Mg-Ti co-doped wurtzite AlN with 8.33% Mg and 8.33% Ti on the cation sites, (0001) thin film under -1% biaxial strain, one quasirandom Al$_{40}$Mg$_{4}$Ti$_{4}$N$_{48}$ supercell by GGA-PBEsol (remark: not checked against measurements) -> static permittivity perpendicular to c (at fixed strain) 8.98, static permittivity along c (at fixed strain) 11.39
wurtzite GaN with Zn on 16.7% of the cation sites and Zr on 16.7% of the cation sites, (0001) film at +2% biaxial strain, one quasi-random Ga32Zn8Zr8N48 cell by GGA-PBEsol (remark: not checked against measurements) -> static permittivity perpendicular to c (at fixed strain) 12.58, static permittivity along c (at fixed strain) 17.99
wurtzite AlN with 16.7% In on the cation sublattice, (0001) thin film under -1% biaxial strain, one quasirandom Al$_{40}$In$_{8}$N$_{48}$ supercell by r²SCAN (remark: not checked against measurements) -> static permittivity perpendicular to c (at fixed strain) 8.25, static permittivity along c (at fixed strain) 9.64
wurtzite AlN with Zn on 16.7% of the cation sites and Si on 16.7% of the cation sites, (0001) film at -1% biaxial strain, one quasi-random Al32Zn8Si8N48 cell by r2SCAN+rVV10 (remark: not checked against measurements) -> static permittivity perpendicular to c (at fixed strain) 8.32, static permittivity along c (at fixed strain) 9.53
wurtzite GaN with Mg on 4.17% of the cation sites and Nb on 2.08% of the cation sites, stress-free, one quasi-random Ga45Mg2NbN48 cell by LDA (remark: not checked against measurements) -> static permittivity perpendicular to c (at fixed strain) 10.03, static permittivity along c (at fixed strain) 11.26
wurtzite Al0.67Sc0.33N with Zn on 6.25% of the cation sites and compensating vacancies on 2.08% of the N sites, stress-free, one quasi-random Al29Sc16Zn3N47 cell by GGA-PBEsol -> static permittivity perpendicular to c (at fixed strain) 10.27, static permittivity along c (at fixed strain) 14.35
Ca-Si co-doped wurtzite AlN with 16.7% Ca and 16.7% Si on the cation sites, (0001) thin film under +3% biaxial strain, one quasirandom Al$_{32}$Ca$_{8}$Si$_{8}$N$_{48}$ supercell by GGA-PBEsol (remark: not checked against measurements) -> static permittivity perpendicular to c (at fixed strain) 10.69, static permittivity along c (at fixed strain) 11.56
wurtzite ZnO with Li on 16.7% of the cation sites and Al on 16.7% of the cation sites, stress-free, one quasi-random Zn32Li8Al8O48 cell by GGA-PBEsol (remark: not checked against measurements) -> static permittivity perpendicular to c (at fixed strain) 9.25, static permittivity along c (at fixed strain) 10.03
wurtzite AlN with Y on 8.33% of the cation sites, (0001) film at -2% biaxial strain, one quasi-random Al44Y4N48 cell by r2SCAN+rVV10 (remark: not checked against measurements) -> static permittivity perpendicular to c (at fixed strain) 8.21, static permittivity along c (at fixed strain) 9.79
wurtzite Al$_{0.75}$Sc$_{0.25}$N with 8.33% Ga on the cation sublattice, (0001) thin film under -1% biaxial strain, one quasirandom Al$_{32}$Sc$_{12}$Ga$_{4}$N$_{48}$ supercell by r2SCAN+rVV10 (remark: not checked against measurements) -> static permittivity perpendicular to c (at fixed strain) 9.07, static permittivity along c (at fixed strain) 11.44
Ge-substituted wurtzite GaN (cation-site fraction 18.8%) with compensating cation vacancies (cation-site fraction 6.25%), zero pressure, one Ga$_{36}$Ge$_{9}$N$_{48}$ SQS by HSE (remark: not checked against measurements) -> static permittivity perpendicular to c (at fixed strain) 9.41, static permittivity along c (at fixed strain) 10.54
wurtzite AlN with Y on 33.3% of the cation sites, stress-free, one quasi-random Al32Y16N48 cell by HSE -> static permittivity perpendicular to c (at fixed strain) 10.12, static permittivity along c (at fixed strain) 13.82
wurtzite AlN with Gd on 25% of the cation sites, stress-free, one quasi-random Al36Gd12N48 cell by GGA-PBEsol -> static permittivity perpendicular to c (at fixed strain) 10.76, static permittivity along c (at fixed strain) 13.36
Ca-Ti co-doped wurtzite GaN with 16.7% Ca and 16.7% Ti on the cation sites, zero pressure, one Ga$_{32}$Ca$_{8}$Ti$_{8}$N$_{48}$ SQS by GGA-PBEsol (remark: not checked against measurements) -> static permittivity perpendicular to c (at fixed strain) 12.42, static permittivity along c (at fixed strain) 14.77
wurtzite Al0.67Sc0.33N with Ga on 16.7% of the cation sites, (0001) film at +2% biaxial strain, one quasi-random Al24Sc16Ga8N48 cell by r²SCAN (remark: not checked against measurements) -> static permittivity perpendicular to c (at fixed strain) 10.14, static permittivity along c (at fixed strain) 14.90
Mg-Zr co-doped wurtzite GaN with 16.7% Mg and 16.7% Zr on the cation sites, (0001) thin film under +2% biaxial strain, one quasirandom Ga$_{32}$Mg$_{8}$Zr$_{8}$N$_{48}$ supercell by r²SCAN (remark: not checked against measurements) -> static permittivity perpendicular to c (at fixed strain) 11.31, static permittivity along c (at fixed strain) 14.87